Calculated properties

DFT (r2SCAN) run on Nb5W4Mo (P4/mmm) finished: colour CIELAB (L*) = 78, colour CIELAB (a*) = 2, colour CIELAB (b*) = 0.00, colour CIELAB (C*) = 2